r2SCAN+rVV10 run on C₁₄H₁₂F₃NO₄ (P-1) finished: effective mass of holes at 7° to the ac-plane normal = 9.1 m_0, hole effective mass m_h* at 16° from [100] = 16 m_0
r2SCAN+rVV10 run on CdSrSbBr (R-3m) finished: in-plane (ab) hole effective mass = 0.45 m_0, c-axis hole effective mass = 25 m_0
r2SCAN+U+rVV10 run on CoTcCl₆ (cobalt technetium chloride) (C2/m) finished: b-axis hole mass m_h,b = 4.6 m_0, hole band mass in a direction inclined at 17° to [001] = 4.6 m_0, hole effective mass at 17° from the normal to the bc plane = 5.8 m_0
r2SCAN+rVV10 run on Rb₂Cu₂PdBr₆ (rubidium copper palladium bromide) (C2/m) finished: b-axis hole mass m_h,b = 2.7 m_0, hole effective mass m_h* at 10° from [100] = 3.0 m_0, m_h* (10° from c*) = 15 m_0
r2SCAN+rVV10 run on C₃H₉B₃Cl₉N₃Si₃ (R3c) finished: c-axis hole effective mass = 19 m_0
r2SCAN+U run on Mn15CrO32 (C2/m) finished: effective mass of holes at an angle of 8° to [10−1] = 15 m_0, b-axis hole mass m_h,b = 23 m_0, effective mass of holes at an angle of 2° to [101] = 27 m_0
r2SCAN+rVV10 run on Rb₂PdP₂ (rubidium palladium phosphide) (Cmcm) finished: c-axis hole effective mass = 0.29 m_0, hole effective mass along a = 32 m_0
r2SCAN meta-GGA run on Sr6Lu2Al4O15 (C2) finished: hole effective mass at 6° from the normal to the bc plane = 7.1 m_0, b-axis hole mass m_h,b = 9.0 m_0, hole band mass in a direction inclined at 6° to [001] = 14 m_0
r2SCAN+rVV10 run on C₂₇H₂₉NO₆S (P1) finished: b-axis hole mass m_h,b = 12 m_0
r2SCAN+rVV10 run on Cs4V2S7 (C2/m) finished: m_h* (21° from c*) = 0.43 m_0, b-axis hole mass m_h,b = 1.2 m_0, effective mass of holes at an angle of 8° to [10−1] = 8.3 m_0
r2SCAN+U run on K₃MoP₂O₈ (P-3m1) finished: in-plane (ab) hole effective mass = 1.7 m_0
r2SCAN+rVV10 run on Cs3Na2NpCl9 (P-3m1) finished: in-plane (ab) hole effective mass = 2.5 m_0